{"formula": "PtPd5Fe4", "sg": "P4/mmm, no. 123", "xc": "r²SCAN with spin–orbit coupling", "Pt orbital magnetic moment (spin quantization axis along c) [μB]": 0.025, "platinum orbital moment m_orb for S ∥ a [μB]": 0.044}
{"formula": "InBiS2", "sg": "C2/c, no. 15", "xc": "r²SCAN with spin–orbit coupling", "remark": "The undoped crystal's own electrons and holes change the coefficient by 10 μV/K or more up to 10²¹ per cm³ at 300 K, up to 10²¹ at 600 K and up to 10²¹ at 900 K, and the second set's often at heavier doping and lower temperature too. Those values, of which some even have their sign reversed, hang on the overlap, and on giving electrons and holes the same relaxation time. r2SCAN can close a real gap. HSE06 gives these bands no gap", "intrinsic Seebeck coefficient at 300 K [μV K⁻¹]": -1}
{"formula": "titanium dioxide(B)", "case": "O-site F (F_O), Wyck. 4i, x/a = 0.13, y/b = 0, z/c = 0.5", "xc": "DD-RSH-CAM", "remark": "further charges may be stable", "charge-state transition level (+/0) under the CBM [eV]": 1.34}
{"formula": "AgGeSbO5", "sg": "C2/c, no. 15", "case": "Ge-site Al (Al_Ge), optimal growth conditions for forming the defect", "xc": "r²SCAN with HSE06 band edges", "remark": "further charges may be stable", "defect formation energy at mid-gap [eV]": 1.27}
{"formula": "CuSr2", "sg": "Pnma, no. 62", "xc": "r²SCAN+rVV10", "Fermi-level density of states [per eV per atom]": 0.56, "band-structure Sommerfeld coefficient γ_band [mJ/(mol K²)]": 3.99}
{"formula": "TaAmRa2O6", "sg": "R-3, no. 148", "xc": "r2SCAN", "magnetisation μ_0M [T]": 0.43}
{"formula": "OsAg2Br6", "sg": "R-3, no. 148", "xc": "r²SCAN+rVV10", "electric field gradient V_zz at Os [×10²¹ V/m²]": 30.3, "(V_xx − V_yy)/V_zz at the Os site": 0.46, "abs(C_Q) for Os [MHz]": 631, "highest NQR transition frequency for Os [MHz]": 327}
{"formula": "SnGe3O8", "sg": "Immm, no. 71", "case": "Sn-site Sb (Sb_Sn), optimal growth conditions for forming the defect", "xc": "r²SCAN with HSE06 band edges", "remark": "further charges may be stable", "E_f(q = 0, E_F = E_VBM) [eV]": 0.54}
{"formula": "IrHg2Na3O6", "sg": "C2/m, no. 12", "case": "193Ir Mössbauer spectrum", "xc": "r2SCAN", "Ir quadrupole splitting [mm/s]": 1.61, "electric field gradient V_zz at Ir [×10²¹ V/m²]": 10.4, "(V_xx − V_yy)/V_zz at the Ir site": 0.04}
{"formula": "Al3Pt2Ir", "sg": "P4/mmm, no. 123", "xc": "r2SCAN", "electric field gradient V_zz at Ir [×10²¹ V/m²]": 15.2, "(V_xx − V_yy)/V_zz at the Ir site": 0.00, "abs(C_Q) for Ir [MHz]": 300, "highest NQR transition frequency for Ir [MHz]": 150, "electric field gradient V_zz at Pt [×10²¹ V/m²]": 6.77, "(V_xx − V_yy)/V_zz at the Pt site": 0.00}
{"formula": "Al11O15N", "sg": "P1, no. 1", "xc": "r2SCAN", "integrated intensity of the strongest Raman line as a percentage of the total": 7}
{"formula": "K6I2Br3", "sg": "C2/m, no. 12", "xc": "r²SCAN+rVV10", "E_form [eV/atom]": -1.65}